Task: estimate the r2SCAN meta-GGA result for HfZrAs$_{2}$ (P6$_{3}$mc).
Answer: mean Bader atomic volume of hafnium 14.2 Å3, mean Bader atomic volume of zirconium 14.6 Å3 and mean Bader atomic volume of arsenic 25.9 Å3

Q: What does r2SCAN meta-GGA give for Sc$_{2}$Hf$_{3}$Si$_{4}$ (P2$_{1}$/c)?
A: The mean Bader atomic volume of scandium is 12.0 Å3, the mean Bader atomic volume of hafnium is 15.3 Å3 and the mean Bader atomic volume of silicon is 23.8 Å3.

Q: What does r2SCAN meta-GGA give for YAgAu4 (P6/mmm)?
A: The mean Bader atomic volume of yttrium is 14.5 Å3, the mean Bader atomic volume of silver is 17.6 Å3 and the mean Bader atomic volume of gold is 21.5 Å3.

Q: What does r2SCAN meta-GGA give for Ba2Cu4InGe3 (P-4m2)?
A: The mean Bader atomic volume of barium is 24.8 Å3, the mean Bader atomic volume of copper is 16.9 Å3, the mean Bader atomic volume of indium is 22.4 Å3 and the mean Bader atomic volume of germanium is 22.7 Å3.